YAl3O6 [R3], -1.2% uniaxial strain along [0001] by LDA → energy relative to the unstrained structure 1.242 meV/atom, uniaxial stress σ (positive in tension) -3.547 GPa
Hg3S2Te [#156] by GGA-PBEsol (remark: without LO-TO splitting) → highest Γ-point phonon frequency 268 cm^-1
alpha-trisilicon tetranitride by GGA-PBEsol → lowest optical phonon frequency at Γ (imaginary shown as negative) 191.2 cm^-1, average high-frequency dielectric constant 4.321, isotropically averaged refractive index n(λ → ∞) 2.079, birefringence Δn (n_e − n_o) -0.015; vs lab value: refractive index 2.1 (α, single crystal); Si3N4 (amorphous): electronic permittivity 3.8
wurtzite gallium(III) antimonide by PET-OMat-S+D3(BJ) (machine-learned potential) → V/N 28.8 A^3/atom
Cr2WMoN4 [P-3m1], P3m1 order with 18% unlike pairs by GGA-PBE → mass per unit volume 9.964 g cm⁻³, mean distance to the closest neighbouring atom 2.075 Å
Na-Y-Bi compound NaYBi6 [#123], under 6 GPa by GGA-PBE → calculated bandgap 0.00 eV
B2 TiAu [#221] by r²SCAN → B_0 147 GPa
tantalum hafnium molybdenum selenide Ta2HfMoSe8 [#156] by vdW-DF-cx → density of electronic states g(E) within roughly 0.4 eV on either side of the Fermi level 0.438 states/eV per atom
tungsten molybdenum selenide WMoSe6 [#51], under 1 GPa by optB88-vdW → V/N 32.7 A^3/atom
copper nickel selenide Cu2NiSe3 [#187] by HSE → highest spin magnetic moment among all atomic sites 1.397 μ_B
scandium aluminum nitride ScAlN2 [#33] by GGA-PBEsol → mass per unit volume 3.485 g cm⁻³, mean distance to the closest neighbouring atom 1.931 Å, unit cell dimension a 5.802 Å, lattice parameter b 6.848 Å, unit cell dimension c 4.796 Å, minimum pair distance r_min around Al sites 1.876 Å
tin silicide Sn3Si5 [#35], same cell size and shape as Ge3Si5 by SCAN → calculated bandgap 0.00 eV